{"compound": "α-cristobalite SiO2(101) with 4.9 single silanols per nm²", "system": "band of the symmetric C-H stretch of CH3 bonded to Si (3 modes per cell) at the reacting site before the step O-SiMe3* + SiH(NMe2)3 → O-SiH(NMe2)2* + SiMe3(NMe2) (earlier: SiMe3(NMe2) binds at O-H and loses NMe2 as HNMe2), 1.6 nm² cell", "method": "r2SCAN+rVV10", "mean length of the stretching bonds [Å]": 1.095, "Cartesian force constant between the bond's two atoms (along the bond) [eV/Å²]": 30.0}
{"compound": "2×1-reconstructed (100) face of germanium with each row consisting of identically oriented OH–Ge–Ge–H dimers", "system": "band of the Hf-O stretch of OH bonded to Ge and Hf (mixed with the antisymmetric Hf-Cl stretch of Cl bonded to Hf; one mode per cell) at the reacting site after the step O-H* + HfCl4 → O-HfCl3* + HCl, A_cell = 1.3 nm²", "method": "rev-vdW-DF2", "remark": "the product may have lower forms", "mean length of the stretching bonds [Å]": 2.216}
{"compound": "hydroxylated m-ZrO₂(-111) with 4.5 bridging OH/nm²", "system": "band of the symmetric Hf-O stretch of O bonded to Hf and Zr (mixed with the Zr-O stretch of O bonded to Hf and Zr; antisymmetric Zr-O stretch of O bonded to Hf and three Zr; one mode per cell) at the reacting site after the step O-H* + O-HfCl3* → (O)2HfCl2* + HCl (earlier: HfCl4 binds at O-H and loses Cl as HCl), A_cell = 1.3 nm²", "method": "rev-vdW-DF2", "remark": "the product may have lower forms", "mean length of the stretching bonds [Å]": 1.998}
{"compound": "pristine Mo(110) slab", "system": "band of the symmetric Mo-Si stretch of SiH bonded to four Mo (one mode per cell) at the reacting site after the step SiH2* → SiH* + H* (earlier: SiH4 dissociates at its bond to H, then the fragment gives H to the face), A_cell = 1.1 nm²", "method": "r2SCAN+rVV10", "remark": "the product may have lower forms", "mean length of the stretching bonds [Å]": 2.574, "Cartesian force constant between the bond's two atoms (along the bond) [eV/Å²]": 5.5}
{"compound": "amorphous InGaZnO4 with 6.9 OH per nm²", "system": "band of the W-F stretch of F bonded to W (the higher in wavenumber of 2 such; one mode per cell) at the reacting site after the step O-H* + O-WF5* → (O)2WF4* + HF (earlier: WF6 binds at O-H and loses F as HF), 1.2 nm² cell", "method": "DFT-PBEsol", "remark": "one small patch, and a learned potential made the glass; the product may have lower forms", "mean length of the stretching bonds [Å]": 1.856}
{"compound": "clean α-Al₂O₃(0001) surface", "system": "band of the symmetric N-C stretch of CH3 bonded to N (mixed with the rock of CH3 bonded to N; the higher in wavenumber of 2 such; one mode per cell) at the reacting site after the step SiMe2(NMe2)2 → SiMe2(NMe2)* + NMe2*, A_cell = 1.4 nm²", "method": "rev-vdW-DF2", "remark": "other bonds also changed, which the equation doesn't show; the product may have lower forms", "mean length of the stretching bonds [Å]": 1.447}
{"compound": "bare Ir(111)", "system": "band of the Al-Cl stretch of Cl bonded to Al (one mode per cell) at the reacting site after the step AlCl3 → AlCl2* + Cl*, 1.0 nm² cell", "method": "rev-vdW-DF2", "remark": "the product may have lower forms", "mean length of the stretching bonds [Å]": 2.105}
{"compound": "β-Si₃N₄(0001) surface terminated with 6.0 NH₂ and 6.0 NH per nm²", "system": "band of the symmetric N-H stretch of weakly hydrogen-bonded NH2 bonded to Si (one mode per cell) at the reacting site before the step N-H* + SiHCl3 → N-SiHCl2* + HCl, A_cell = 1.5 nm²", "method": "r2SCAN+rVV10", "mean length of the stretching bonds [Å]": 1.011, "Cartesian force constant between the bond's two atoms (along the bond) [eV/Å²]": 41.9, "hydrogen-bond length from H to N [Å]": 2.24}
{"compound": "bare monoclinic HfO2(-111)", "system": "band of the Hf-O stretch of O bonded to Hf and Mo (mixed with the Mo-O stretch of O bonded to three Hf and Mo; Hf-O stretch of O bonded to two Hf and Mo; one mode per cell) at the reacting site after the step MoO2Cl2 → MoO2Cl* + Cl*, 1.3 nm² cell", "method": "DFT-PBEsol", "remark": "the product may have lower forms", "mean length of the stretching bonds [Å]": 2.272}
{"compound": "Si(100)-(2×1), with one OH and one H on each dimer, and every OH on the same side of the row", "system": "band of the symmetric Mo-O stretch of O bonded to Mo and Si (mixed with the Si-O stretch of O bonded to Mo and Si; one mode per cell) at the reacting site after the step O-H* + O-MoO2Cl* → (O)2MoO2* + HCl (earlier: MoO2Cl2 binds at O-H and loses Cl as HCl), 1.2 nm² cell", "method": "rev-vdW-DF2", "remark": "the product may have lower forms", "mean length of the stretching bonds [Å]": 1.894}
{"compound": "pristine Cu(111) slab", "system": "band of the C-H stretch of CH3 bonded to N (mixed with the symmetric C-H stretch of CH3 bonded to Si; 2 modes per cell) at the reacting site after the step SiMe3(NMe2) → SiMe3* + NMe2*, A_cell = 0.9 nm²", "method": "DFT-PBEsol", "remark": "the product may have lower forms", "mean length of the stretching bonds [Å]": 1.112}
{"compound": "hydroxylated hexagonal La₂O₃(0001) at a coverage of 10.0 OH per nm²", "system": "band of the O-H stretch of weakly hydrogen-bonded OH bonded to three La (the lower in wavenumber of 2 such; one mode per cell) at the reacting site after the step O-HfCl3* + H2O → O-HfCl2(OH)* + HCl (earlier: HfCl4 binds at O-H and loses Cl as HCl), A_cell = 1.2 nm²", "method": "r2SCAN+rVV10", "remark": "one of several forms of this termination; the product may have lower forms", "mean length of the stretching bonds [Å]": 0.969, "Cartesian force constant between the bond's two atoms (along the bond) [eV/Å²]": 46.1, "hydrogen-bond length from H to Cl [Å]": 2.37}
{"compound": "pristine Al(111) slab", "system": "band of the symmetric Ru-Al stretch of Al bonded to eight Al and Ru (mixed with the motion of the slab's own bonds; one mode per cell) at the reacting site after the step RuCp2 → Ru(C5H5)* + C5H5*, A_cell = 1.1 nm²", "method": "DFT-PBEsol", "remark": "the product may have lower forms", "mean length of the stretching bonds [Å]": 2.379}
{"compound": "pristine Rh(111) slab", "system": "band of the antisymmetric C-H stretch of CH3 bonded to C (the 3rd highest in wavenumber of 3 such; one mode per cell) at the reacting site after the step ZnEt2 → ZnEt* + Et*, A_cell = 1.0 nm²", "method": "r2SCAN+rVV10", "remark": "the product may have lower forms", "mean length of the stretching bonds [Å]": 1.102, "Cartesian force constant between the bond's two atoms (along the bond) [eV/Å²]": 27.1}